Calculated properties

1. Zr₂Ti₃MoCu₂ (P4mm, no. 99): r2SCAN+rVV10 magnetization M 0.0 μB per atom
2. Ba₄MgSb₂Te₂ (P4̄m2, no. 115): HSE06 magnetization M 0.0 μB per atom
3. CsLi₄Cl₅ (P2/m, no. 10): PBE magnetization M 0.0 μB per atom
4. MnFeIn₂O₆ (Pc, no. 7): r2SCAN magnetization M 0.0 μB per atom
5. PbEu2SnTe4 (P4/mmm): r2SCAN+rVV10 magnetization M 0.0 μB per atom
6. NiF₃ (P2/m, no. 10): r2SCAN+U magnetization M 0.2 μB per atom
7. Li₂SrAg₂ (I4/mmm, no. 139): r2SCAN magnetization M 0.0 μB per atom
8. AcPdSb (F4̄3m, no. 216): r2SCAN+rVV10 magnetization M 0.0 μB per atom
9. Cs₉Mn₅F₂₄ (I4/mmm, no. 139): r2SCAN+U (remark: the magnetic order is undecided) magnetization M 0.1 μB per atom
10. LaEuO₃ (Pnma, no. 62): r2SCAN (remark: the magnetic order is undecided) magnetization M 1.2 μB per atom
11. LiSrSF (P4/nmm, no. 129): HSEsol magnetization M 0.0 μB per atom
12. Rb₃Na₂Y₅O₁₀ (P1̄, no. 2): r2SCAN magnetization M 0.0 μB per atom
13. Ca₃Ru₂Tc₂O₁₂ (P1, no. 1): r2SCAN magnetization M 0.0 μB per atom
14. ThPb (P4/mmm, no. 123): r2SCAN magnetization M 0.0 μB per atom
15. CsCuTiSe₃ (Cmcm, no. 63): r2SCAN+rVV10 magnetization M 0.0 μB per atom
16. MnCrO₃ (Cc, no. 9): r2SCAN+U magnetization M 0.0 μB per atom
17. LiZn₄As₃ (R3̄m, no. 166): r2SCAN magnetization M 0.0 μB per atom
18. RbMn₂AsTe (I4mm, no. 107): r2SCAN magnetization M 0.0 μB per atom
19. FeSc₂O₄(OH) (P3m1, no. 156): r2SCAN magnetization M 0.0 μB per atom
20. OsTa4VO3 (Amm2): PBE magnetization M 0.0 μB per atom
21. SrCa₃MnO₅ (Cm, no. 8): r2SCAN+U magnetization M 0.0 μB per atom
22. LiCr₅Se₈ (C2/m, no. 12): r2SCAN magnetization M 1.1 μB per atom
23. K₃Ag₃As₂ (R3̄m, no. 166): HSE06 magnetization M 0.0 μB per atom
24. Na2Mg3Sn2 (Ibam): r2SCAN magnetization M 0.0 μB per atom